DFT results

- CaSiN2 (space group I-42d): r2SCAN ε<sub>∞</sub> (r2SCAN) 4.64
- ordered Ba<sub>2.5</sub>Sr<sub>0.5</sub>MgSi<sub>2</sub>O<sub>8</sub> (space group P2/c): r2SCAN ε<sub>∞</sub> (r2SCAN) 3.22
- BaAgSF (space group P4/nmm): r2SCAN ε<sub>∞</sub> (r2SCAN) 4.73
- DyAuS2 (space group R-3m): r2SCAN ε<sub>∞</sub> (r2SCAN) 5.61
- BeZnSi<sub>2</sub>As<sub>4</sub> (space group I-4): r2SCAN ε<sub>∞</sub> (r2SCAN) 10.30
- AlAs<sub>2</sub>O<sub>6</sub> (space group P6<sub>3</sub>): r2SCAN ε<sub>∞</sub> (r2SCAN) 3.05
- AgMg6AlSn8(BO3)16 (space group R-3): r2SCAN ε<sub>∞</sub> (r2SCAN) 3.28
- GaO (space group P6<sub>3</sub>/mmc): r2SCAN ε<sub>∞</sub> (r2SCAN) 5.02
- Lu<sub>16</sub>O<sub>23</sub> (space group P1): r2SCAN ε<sub>∞</sub> (r2SCAN) 4.37
- Cs2CaP2S6 (space group P21/c): r2SCAN ε<sub>∞</sub> (r2SCAN) 3.71
- HgGa<sub>2</sub>SnAsP<sub>3</sub> (space group Cm): r2SCAN ε<sub>∞</sub> (r2SCAN) 12.25
- YBiO<sub>3</sub> (space group R3c): r2SCAN ε<sub>∞</sub> (r2SCAN) 4.87
- K<sub>2</sub>CaBr<sub>4</sub> (space group Pbam): r2SCAN ε<sub>∞</sub> (r2SCAN) 2.70
- ZnV<sub>2</sub>O<sub>6</sub> (space group Cmce): r2SCAN ε<sub>∞</sub> (r2SCAN) 5.01
- ordered Hg<sub>0.75</sub>Zn<sub>0.25</sub>S (space group I-42m): r2SCAN ε<sub>∞</sub> (r2SCAN) 8.89
- β-CdIn<sub>2</sub>Se<sub>4</sub> (space group I-4): r2SCAN ε<sub>∞</sub> (r2SCAN) 6.71
- BaLu2Hf4S12 (space group C2/m): r2SCAN ε<sub>∞</sub> (r2SCAN) 5.38
- ordered Hg<sub>0.4</sub>Cd<sub>0.6</sub>Te<sub>0.2</sub>S<sub>0.8</sub> (space group I-4m2): r2SCAN ε<sub>∞</sub> (r2SCAN) 8.81
- NaCl-type SrO: r2SCAN ε<sub>∞</sub> (r2SCAN) 3.52; vs experiment: electronic permittivity 3.31 (square of refractive index, labelled sodium D line)
- RaHfS<sub>3</sub> (space group I4/mcm): r2SCAN ε<sub>∞</sub> (r2SCAN) 7.77
- Cd4Te3S (space group R3m): r2SCAN ε<sub>∞</sub> (r2SCAN) 7.23
- CdAl<sub>3</sub>SiP<sub>5</sub> (space group P2<sub>1</sub>): r2SCAN ε<sub>∞</sub> (r2SCAN) 8.17
- Cs<sub>6</sub>TlPb<sub>5</sub>Br<sub>18</sub> (space group P-1): r2SCAN ε<sub>∞</sub> (r2SCAN) 4.88
- Lu<sub>2</sub>SiO<sub>4</sub>(SO<sub>4</sub>) (space group I-4m2): r2SCAN ε<sub>∞</sub> (r2SCAN) 3.18
- B<sub>2</sub>F<sub>4</sub> (space group P2<sub>1</sub>/c): r2SCAN ε<sub>∞</sub> (r2SCAN) 1.92
- CsTaS3 (space group P21): r2SCAN ε<sub>∞</sub> (r2SCAN) 5.58
- Cu<sub>2</sub>BeSiS<sub>4</sub> (space group I-42m): r2SCAN ε<sub>∞</sub> (r2SCAN) 6.58
- Cd2InGaGe2N6 (space group I-42d): r2SCAN ε<sub>∞</sub> (r2SCAN) 6.55
- AgB3O5 (space group P212121): r2SCAN ε<sub>∞</sub> (r2SCAN) 2.66
- CdSe (space group Pa-3): r2SCAN ε<sub>∞</sub> (r2SCAN) 8.47; vs experiment: CdSe (P63mc): electronic permittivity 6.4
- LiAgSiS<sub>3</sub> (space group C222<sub>1</sub>): r2SCAN ε<sub>∞</sub> (r2SCAN) 5.13
- SmZrO<sub>2</sub>N (space group Pmn2<sub>1</sub>): r2SCAN ε<sub>∞</sub> (r2SCAN) 5.79